r²SCAN gives Ce2N2Se in P-3m1 a Wigner coherence term as a fraction of the total lattice thermal conductivity at 300 K (r2SCAN, Boltzmann transport) of 1 %, a max-to-min anisotropy ratio of the phonon thermal conductivity at 300 K from r²SCAN BTE calculations of 1.59 and a τ_4ph⁻¹/τ_tot⁻¹ for heat-carrying modes (r2SCAN-BTE, T = 300 K) of 5 %. DD-r2SCANH with spin-orbit coupling gives K2AuAs in Cmcm a computed band gap E_g of 1.8 eV.